First-principles data

r²SCAN run on InGaZnO4 (P2/m), N dopant on an O site paired with a N dopant on an O site, Ga and Zn ordered in rows, charge +1, Ci but nearly C2h symmetry, local vibrational mode: the 3rd highest of 3 found about its light atoms (remark: its lab check passed, but had no case like this; the defect has a further local mode, which wasn't calculated) finished: vibrational frequency in the harmonic approximation = 744 1/cm, vibrational frequency in the harmonic approximation with both defect N atoms labeled as ¹⁵N rather than ¹⁴N = 725 1/cm